First-principles data

| Crystal | Case | Theory | Nearest-neighbor H-Cu distance (shortest) [angstrom] | Bader charge of the H solute [e] | Additional expansion perpendicular to the boundary plane vs. the clean boundary [angstrom] |
|---|---|---|---|---|---|
| H at the Σ11 (113)[1-10] symmetric tilt grain boundary in fcc Cu | interstitial impurity, 1.18 impurity atoms per nm² | r²SCAN | 1.77 | -0.28 | 0.03 |